Computed values

r2SCAN run on Ir2La6Pt [P-31m, #162] finished: enthalpy of formation = -0.7 eV per atom